Calculated properties

crystal; symmetry; system; method; remark; result
InTi6Sb; Pm-3, #200; -; PBEsol; -; "ρ_calc 6.30 g/cm³; ΔE vs. competing phases 4 meV per atom; density of states at the Fermi level 1.60 per eV per atom"
MoSeS/PdSe2 heterobilayer; -; -; r2SCAN+rVV10; -; "binding energy per unit area 16.0 meV Å⁻²; vdW gap width 3.27 Å; interface dipole energy 0.0626 eV"
film of hexagonal GaN(11-20) on B1 CdO(100), lattice match 2; -; -; r2SCAN+rVV10 with HSE06 band edges; -; "valence band lineup (GaN measured from CdO) 0.687 eV; conduction band lineup (GaN measured from CdO) 3.01 eV"
film of rhombohedral ZnTiO3(10-14) on tetragonal InGaAs2(100) [zincblende (110)]; -; -; r2SCAN+rVV10 with HSE06 band edges; -; "valence band lineup (ZnTiO3 measured from InGaAs2) -3.26 eV; conduction band lineup (ZnTiO3 measured from InGaAs2) 0.947 eV"
face-centered cubic Pd(110) grown on cubic CrN(100); -; -; r2SCAN+rVV10; -; "minimum interfacial distance 2.17 Å; interface dipole potential 1.24 eV"
film of trigonal Mg3Sb2(0001) on TiO2(112) (I41/amd); -; -; r2SCAN+rVV10 with HSE06 band edges; -; "valence band lineup (Mg3Sb2 measured from TiO2) 3.77 eV; conduction band lineup (Mg3Sb2 measured from TiO2) 0.700 eV"
R-3m CdCl2(0001) on Cm AlGa3N4(010) [wurtzite (11-20)]; -; -; r2SCAN+rVV10; -; "work of separation W_sep 0.243 J/m2; minimum interfacial distance 2.98 Å; interface dipole potential -0.205 eV"
film of monoclinic Ta2O5(100) on cubic ZnAl2O4(111); -; -; r2SCAN+rVV10 with HSE06 band edges; -; "valence band lineup (Ta2O5 measured from ZnAl2O4) -0.0312 eV; conduction band lineup (Ta2O5 measured from ZnAl2O4) -1.38 eV"
tetragonal BiOBr(001) grown on rhombohedral NaYS2(10-14); -; -; r2SCAN+rVV10; -; "work of separation W_sep 0.445 J/m2; minimum interfacial distance 2.97 Å; interface dipole potential 0.0418 eV"
BaSrPb6; R-3m; (10-11) surface; r2SCAN; -; WF 2.83 eV
In2Ba3O5Cl2; I4/mmm, #139; -; TASK; -; theoretical difference between the minimum direct gap and the fundamental gap with the TASK functional 0.82 eV
amorphous HfO2 with a BaHf overlayer; -; -; r2SCAN; "a learned potential made the glass; this method failed a lab check: effective work function on HfO₂"; effective work function 3.38 eV